DFT results

Task: estimate the r²SCAN result for Re segregant at the Ti-terminated Cu(111)/TiN(111) coincidence interface (substituting for Cu 1.1 Å from the interface plane, one solute atom per 0.66 nm², matched at 4:3 surface cells, rotated by 30°, TiN strained by -2.4% and -2.4%) (remark: not checked against measurements; an idealized interface, with no sites tried inside the TiN).
Answer: ΔE_seg (bulk Cu substitutional reference, negative = exothermic segregation) -1.09 eV

Task: estimate the r²SCAN result for Te at the Cu(111)/β-Si3N4(0001) coincidence interface (substituting on the most compressed Cu site, one solute atom per 0.50 nm², matched at 9:1 surface cells, rotated by 0°, Si3N4 strained by -0.3% and -0.3%) (remark: not checked against measurements; an idealized interface, with no sites tried inside the Si3N4).
Answer: ΔE_seg (bulk Cu substitutional reference, negative = exothermic segregation) -0.07 eV